1. BaPdCuSi (R3m): DFT-r2SCAN DOS near E<sub>F</sub> (about ±0.2 eV) 0.397 states/eV per atom, average electron speed at the Fermi level 6.455 10⁵ m/s
2. TiRhCu (I4mm): HSE03 DOS near E<sub>F</sub> (about ±0.2 eV) 0.249 states/eV per atom, average electron speed at the Fermi level 3.986 10⁵ m/s
3. Ag<sub>7</sub>Cu<sub>3</sub> (Amm2): r2SCAN+SOC DOS near E<sub>F</sub> (about ±0.2 eV) 0.259 states/eV per atom
4. Fe<sub>4</sub>B<sub>3</sub> (C2/c), (001) facet, thickness t = 11.1 Å: DFT (LDA) DOS near E<sub>F</sub> (about ±0.2 eV) 0.639 states/eV per atom, spin polarization near the Fermi level -41.63 %, maximum atom-resolved spin moment 2.421 Bohr magnetons
5. Ta<sub>2</sub>Ru<sub>3</sub> (I4/mmm): DFT-r2SCAN DOS near E<sub>F</sub> (about ±0.2 eV) 0.642 states/eV per atom
6. PdAu<sub>2</sub>Zn<sub>6</sub> (C2/m): DFT-PBEsol DOS near E<sub>F</sub> (about ±0.2 eV) 0.204 states/eV per atom, G<sub>H</sub> 42.05 GPa, aggregate Young's modulus Y (VRH) 114.2 GPa, Poisson's ratio (Voigt–Reuss–Hill average) 0.358, aggregate compressional wave velocity V<sub>P</sub> 4.088 km/s, transverse sound velocity v<sub>t</sub> of the polycrystalline aggregate 1.920 km/s
7. Ta<sub>4</sub>Mo<sub>3</sub> (R-3m): DFT-r2SCAN DOS near E<sub>F</sub> (about ±0.2 eV) 0.738 states/eV per atom
8. MoIr<sub>2</sub>Al (P4/mmm), (110) facet, thickness t = 4.0 Å: WC DOS near E<sub>F</sub> (about ±0.2 eV) 0.954 states/eV per atom
9. Rh<sub>3</sub>In (Pmmn), (100) facet, thickness t = 9.0 Å: rMS-RPBEl DOS near E<sub>F</sub> (about ±0.2 eV) 1.159 states/eV per atom
10. Ti4Ru5Sn (P4/mmm), (110) surface, 8.7 Å film: HISS DOS near E<sub>F</sub> (about ±0.2 eV) 0.446 states/eV per atom
11. YTi2Al4 (I4/mmm), (100) surface, 10.3 Å film: BLYP DOS near E<sub>F</sub> (about ±0.2 eV) 1.115 states/eV per atom
12. TaW<sub>2</sub>S<sub>4</sub>Se<sub>2</sub> (Cm): rVV10 DOS near E<sub>F</sub> (about ±0.2 eV) 0.355 states/eV per atom
13. Ti2Pd2Sn (R-3m), (10-11) surface, 3.7 Å film: MS0 DOS near E<sub>F</sub> (about ±0.2 eV) 0.818 states/eV per atom, spin polarization near the Fermi level 39.32 %, maximum atom-resolved spin moment 0.804 Bohr magnetons
14. Ag<sub>8</sub>Cu (P-31m), (0001) facet, thickness t = 13.9 Å: BEEF-vdW DOS near E<sub>F</sub> (about ±0.2 eV) 0.317 states/eV per atom
15. Mn<sub>3</sub>N, slab model of the (11-20) surface, approximately 8 Å thick: DFT-PBEsol (remark: doubtful) DOS near E<sub>F</sub> (about ±0.2 eV) 0.827 states/eV per atom, spin polarization near the Fermi level 8.70 %, maximum atom-resolved spin moment 2.732 Bohr magnetons
16. Bi2CuO4 (I4/mmm), (100) surface, 5.9 Å film: r2SCAN+SOC DOS near E<sub>F</sub> (about ±0.2 eV) 0.233 states/eV per atom
17. TiPd<sub>5</sub>Cu<sub>2</sub> (I4/mmm), (100) facet, thickness t = 9.8 Å: HSE12 DOS near E<sub>F</sub> (about ±0.2 eV) 0.222 states/eV per atom
18. Ti<sub>6</sub>MoCo<sub>5</sub> (Immm), (001) facet, thickness t = 12.6 Å: DFT-r2SCAN (remark: doubtful) DOS near E<sub>F</sub> (about ±0.2 eV) 0.640 states/eV per atom, spin polarization near the Fermi level 7.05 %, maximum atom-resolved spin moment 1.313 Bohr magnetons
19. ordered Zr<sub>0.4</sub>Ti<sub>0.6</sub>N (Immm): DFT-HSE06 DOS near E<sub>F</sub> (about ±0.2 eV) 0.333 states/eV per atom
20. HfCu<sub>2</sub>Al (P6<sub>3</sub>/mmc): HSE03 DOS near E<sub>F</sub> (about ±0.2 eV) 0.262 states/eV per atom
21. Ta<sub>5</sub>Mo<sub>2</sub> (I4/mmm), (100) facet, thickness t = 8.1 Å: DFT-HSE06 DOS near E<sub>F</sub> (about ±0.2 eV) 0.627 states/eV per atom
22. Ta<sub>4</sub>Ru<sub>3</sub>Al (P4/mmm): r2SCAN+D3(BJ)-ATM DOS near E<sub>F</sub> (about ±0.2 eV) 0.822 states/eV per atom
23. NbSi (P2<sub>1</sub>3): WC DOS near E<sub>F</sub> (about ±0.2 eV) 0.525 states/eV per atom
24. TaW<sub>2</sub>Mo (Fm-3m), (110) facet, thickness t = 4.5 Å: DFT-HSE06 DOS near E<sub>F</sub> (about ±0.2 eV) 0.608 states/eV per atom